Calculated properties

tetragonal ordered Al0.5Ga0.5Sb [P-4m2, No. 115] was studied in SCAN (remark: doubtful: it includes the strain energy of another functional's geometry), where its energy of mixing from GaSb and AlSb in the F-43m structure equals 3.707 meV/atom.
AlGa3Sb4 [P-43m] was studied in PBE+D4, where its energy of mixing from GaSb and AlSb in the F-43m structure equals 3.668 meV/atom.